| compound | symmetry | theory | result |
|---|---|---|---|
| hexagonal Rh2Sr | P6_3/mmc, no. 194 | r²SCAN | real part of the relative permittivity at 633 nm -6.2; dielectric loss factor ε″ at 633 nm wavelength 19 |
| orthorhombic NiSiY | Pnma, no. 62 | r²SCAN | average Bader volume of Y 14.6 Å^3; average Bader volume of Ni 16.4 Å^3; average Bader volume of Si 19.9 Å^3 |
| rhombohedral Ba3NaO6Os | R-3c, no. 167 | r²SCAN | minimum Os–O interatomic distance 1.99 Å; minimum Na–O interatomic distance 2.42 Å; minimum Ba–O interatomic distance 2.70 Å |
| MgPdPtCu | Pmmm | r²SCAN | ρ × λ (worst axis) 10.8 ×10⁻¹⁶ Ω m² |